With PBEsol+SOC, we obtain for tetragonal Ce2Pd2Cd(100) (space group P4/mbm, No. 127) (film 3.8 angstroms in thickness) a net magnetic moment μ of 0.44 μ_B/atom.
Calculations on the (11-20) surface of corundum-type V2O3 (space group R-3c) (9.5 Å film) with vdW-DF yield a net magnetic moment μ of 0.79 μ_B/atom.